Computed values

Within vdW-DF-C09, Sc2TaVO8 [I-4] (-1% biaxial strain in the (001) plane) is found to have a calculated band gap of 2.48 eV.

Within PET-OMAD-S (machine-learned potential), Al3Ga3Zr2 [I-4m2] ((001)-plane biaxial strain: -0.8%) is found to have an energy relative to the unstrained cell of 1.375 meV/atom and a mean in-plane stress, positive in tension of -1.680 GPa.

Within PBEsol, Sr2TiPbO6 [P4/mmm] is found to have an electron effective mass of 0.21 electron masses.

gallium(III) antimonide [Pmmn] was studied in MACE-MPA-0 (machine-learned potential), where its highest zone-centre vibration of the computed cell equals 121.0 cm⁻¹.

Within PBE+D3(BJ), SnIn5 [R32] (remark: doubtful: it includes the strain energy of another functional's geometry) is found to have a formation energy of 0.02 eV per atom.

Within PET-OMat-S (machine-learned potential), PbLa3 [Pm-3m] (remark: without LO-TO splitting) is found to have a highest zone-center phonon of 96 cm⁻¹.

Cu4SSe [Amm2] was studied in PBE, where its volume equals 17.8 Å³ per atom.

Within PBEsol, Ge2SbS2I3 [Cmcm] (remark: doubtful) is found to have a hole mass (harmonic mean over directions) of 1.564 m_e.

Within MACE-MPA-0 (machine-learned potential), TiTa3Co8 [P3m1] is found to have a bulk modulus of 209 GPa.

Within SCAN, Al2RhTi [R-3m] (remark: doubtful: it includes the strain energy of another functional's geometry) is found to have a formation energy of -0.51 eV per atom.

CsPbBr3 [Pm-3m] (on the lattice of CsHgBr3) was studied in r2SCAN, where its mean distance to the nearest neighbour equals 3.037 Å and its mean distance from the Pb site to its 6 nearest neighbours equals 2.805 Å.

moissanite-6H (carborundum) ((0001)-plane biaxial strain: -2%) was studied in Tersoff (force field), where its energy relative to the unstrained cell equals 15.97 meV/atom and its mean in-plane stress, positive in tension equals -12.79 GPa.